* Ga₃BN₄ (space group Cm), B 1s core level: HSE06 electron binding energy with the valence band edge Ev taken as zero 189.32 eV
* Al7BN8 (space group Cm), Al 2p core level, reference: aluminium, in space group 225: r2SCAN electron binding energy with the valence band edge Ev taken as zero 71.35 eV, core-level shift -1.35 eV, initial-state contribution to the binding energy shift -3.20 eV, screening correction to the initial-state core-level shift 1.85 eV
* OsK₄O₆ (space group R3̄c), O 1s core level: HSE06 electron binding energy with the valence band edge Ev taken as zero 526.23 eV
* M-Nb₂O₅, O 1s core level, reference: IrO2, in space group 136: r2SCAN electron binding energy with the valence band edge Ev taken as zero 528.30 eV, core-level shift -1.70 eV, initial-state contribution to the binding energy shift -2.94 eV, screening correction to the initial-state core-level shift 1.23 eV
* ordered GeTe₀.₂₅Se₀.₇₅ (space group R3m), Ge 3d core level, reference: germanium, in space group 227: r2SCAN electron binding energy with the valence band edge Ev taken as zero 30.06 eV, core-level shift 0.70 eV, initial-state contribution to the binding energy shift 0.63 eV, screening correction to the initial-state core-level shift 0.07 eV
* Nb₂SrO₆ (space group C2/m), Sr 3d5/2 core level: HSE06 electron binding energy with the valence band edge Ev taken as zero 128.73 eV
* In₆Ba₄O₁₃ (space group Iba2), Ba 3d5/2 core level: HSE06 electron binding energy with the valence band edge Ev taken as zero 774.05 eV
* ordered GeTe₀.₇₅Se₀.₂₅ (space group R3m), Se 3d core level, reference: 2H-NbSe2, in space group 194: r2SCAN electron binding energy with the valence band edge Ev taken as zero 54.27 eV, core-level shift 1.17 eV, initial-state contribution to the binding energy shift 1.15 eV, screening correction to the initial-state core-level shift 0.02 eV
* CsFe2S3 (space group Cmcm), S 2p core level, reference: 2H-TaS2, in space group 194: r2SCAN electron binding energy with the valence band edge Ev taken as zero 161.01 eV, core-level shift 0.20 eV, initial-state contribution to the binding energy shift -0.20 eV, screening correction to the initial-state core-level shift 0.40 eV
* Ba4Zr3TiO12 (space group I4mm), O 1s core level: HSE06 electron binding energy with the valence band edge Ev taken as zero 526.21 eV
* zircon VScO₄, O 1s core level: HSE06 electron binding energy with the valence band edge Ev taken as zero 526.48 eV
* cinnabar-type HgSe, Hg 4f7/2 core level: HSE06 electron binding energy with the valence band edge Ev taken as zero 98.36 eV